## monoclinic TaZr$_{2}$ (space group Cm)
r²SCAN results
Zr 4d partial density of states at the Fermi level per eV per Zr atom: 1.13
Ta 5d partial density of states at the Fermi level per eV per Ta atom: 1.03

## cubic AlCoGaRh (space group F$\bar{4}$3m)
r²SCAN results
Co 3d partial density of states at the Fermi level per eV per Co atom: 0.32
Rh 4d partial density of states at the Fermi level per eV per Rh atom: 0.28
Ga 4s partial density of states at the Fermi level per eV per Ga atom: 0.013
Ga 4p partial density of states at the Fermi level per eV per Ga atom: 0.14
Al 3p partial density of states at the Fermi level per eV per Al atom: 0.12

## trigonal BaO$_{6}$SbTe (space group P312)
r²SCAN results
Ba 5d partial density of states at the Fermi level per eV per Ba atom: 0.072
Sb 5s partial density of states at the Fermi level per eV per Sb atom: 0.039
Sb 5p partial density of states at the Fermi level per eV per Sb atom: 0.005
Te 5s partial density of states at the Fermi level per eV per Te atom: 0.85
Te 5p partial density of states at the Fermi level per eV per Te atom: 0.005
O 2p partial density of states at the Fermi level per eV per O atom: 0.29

## cubic BiPt$_{7}$ (space group Fm$\bar{3}$m)
r²SCAN results
Pt 5d partial density of states at the Fermi level per eV per Pt atom: 1.28
Bi 6s partial density of states at the Fermi level per eV per Bi atom: 0.064
Bi 6p partial density of states at the Fermi level per eV per Bi atom: 0.15

## Ti4SnSb (space group I4mm)
r²SCAN results
Ti 3d partial density of states at the Fermi level per eV per Ti atom: 0.72
Sn 5s partial density of states at the Fermi level per eV per Sn atom: 0.003
Sn 5p partial density of states at the Fermi level per eV per Sn atom: 0.086
Sb 5s partial density of states at the Fermi level per eV per Sb atom: 0.003
Sb 5p partial density of states at the Fermi level per eV per Sb atom: 0.066

## Sr3Au2P4 (space group C2/m)
r²SCAN results
Sr 4d partial density of states at the Fermi level per eV per Sr atom: 0.51
Au 5d partial density of states at the Fermi level per eV per Au atom: 0.057
P 3p partial density of states at the Fermi level per eV per P atom: 0.17

## tetragonal La$_{2}$MgSr (space group P4mm)
r²SCAN results
Sr 4d partial density of states at the Fermi level per eV per Sr atom: 0.92
La 5d partial density of states at the Fermi level per eV per La atom: 1.14
La 4f partial density of states at the Fermi level per eV per La atom: 0.097

## monoclinic BaLa$_{5}$S$_{6}$ (space group C2/m)
r2SCAN+rVV10 results
Ba 5d partial density of states at the Fermi level per eV per Ba atom: 0.44
La 5d partial density of states at the Fermi level per eV per La atom: 0.76
La 4f partial density of states at the Fermi level per eV per La atom: 0.17
S 3p partial density of states at the Fermi level per eV per S atom: 0.055

## cubic AlGeRu$_{2}$ (space group Fm$\bar{3}$m)
r²SCAN results
Ru 4d partial density of states at the Fermi level per eV per Ru atom: 0.73
Al 3p partial density of states at the Fermi level per eV per Al atom: 0.10
Ge 4s partial density of states at the Fermi level per eV per Ge atom: 0.052
Ge 4p partial density of states at the Fermi level per eV per Ge atom: 0.10

## NaZn3(CO3)4 (space group R32)
r²SCAN results
Zn 3d partial density of states at the Fermi level per eV per Zn atom: 0.13
C 2p partial density of states at the Fermi level per eV per C atom: 0.002
O 2p partial density of states at the Fermi level per eV per O atom: 0.40

## cubic Pt$_{2}$Y (space group Fd$\bar{3}$m)
r²SCAN results
Y 4d partial density of states at the Fermi level per eV per Y atom: 0.49
Pt 5d partial density of states at the Fermi level per eV per Pt atom: 0.22

## cubic BaInPt$_{4}$ (space group F$\bar{4}$3m)
r²SCAN results
Ba 5d partial density of states at the Fermi level per eV per Ba atom: 0.087
Pt 5d partial density of states at the Fermi level per eV per Pt atom: 0.33
In 5s partial density of states at the Fermi level per eV per In atom: 0.031
In 5p partial density of states at the Fermi level per eV per In atom: 0.10

## Ca5P3 (space group P63/mcm)
r²SCAN results
Ca 3d partial density of states at the Fermi level per eV per Ca atom: 0.056
P 3p partial density of states at the Fermi level per eV per P atom: 0.014

## V3W3B4 (space group Amm2)
r²SCAN results
V 3d partial density of states at the Fermi level per eV per V atom: 0.98
W 5d partial density of states at the Fermi level per eV per W atom: 0.40
B 2p partial density of states at the Fermi level per eV per B atom: 0.087

## tetragonal Ag$_{3}$PdTi$_{8}$ (space group P4/mmm)
r²SCAN results
Ti 3d partial density of states at the Fermi level per eV per Ti atom: 0.58
Pd 4d partial density of states at the Fermi level per eV per Pd atom: 0.19
Ag 4d partial density of states at the Fermi level per eV per Ag atom: 0.038

## tetragonal Ba$_{2}$Ge$_{4}$Pd$_{3}$Rh (space group P$\bar{4}$m2)
r²SCAN results
Ba 5d partial density of states at the Fermi level per eV per Ba atom: 0.48
Rh 4d partial density of states at the Fermi level per eV per Rh atom: 0.97
Pd 4d partial density of states at the Fermi level per eV per Pd atom: 0.30
Ge 4s partial density of states at the Fermi level per eV per Ge atom: 0.045
Ge 4p partial density of states at the Fermi level per eV per Ge atom: 0.61